Simulation summary

According to r²SCAN, the (100) surface of Co2Ni in I4/mmm (3.7 Å film) has an avg. NN distance rNN of 2.316 angstrom, a height difference between the highest and lowest nuclei in the film of 2.356 angstrom and a minimum distance between any two atoms of 2.216 angstrom.